Compound  Space group  Case  Method  Result
MnFe2CoNi8  Pmm2  -1.2% uniaxial strain along [010]  RPBE  magnetization M 1.32 μ_B/atom
ordered Al$_{0.5}$Ga$_{0.5}$N  P4/mmm  -  r²SCAN  static k value 29.2
AgEu$_2$Ga$_{10}$Si$_2$  P4/nbm  -  PBE+U  maximum atom-resolved spin moment 6.730 μ_B
NaCl-type CuO  -  -  PET-OMat-S (machine-learned potential)  compression modulus 169 GPa
AlGaO$_3$  Cm  -0.8% uniaxial strain along [001]  GGA-PBEsol  distance from gallium to the furthest atom in its first coordination sphere 2.043 Å; mean transverse normal strain 0.260 %
WTiMoS6  -  sheet, -1% uniaxial strain in its plane, at right angles to a shortest lattice vector  GGA-PBE  electron affinity (EA) 5.76 eV
Cd2TiSiO6  Fm-3m  -  DFT-LDA  calculated E$_g$ (direct) 0.440 eV
InGaAl2Sb4  P1  Cm order with 46% unlike pairs  GGA-PBE  cell volume per atom 31.6 Å^3/atom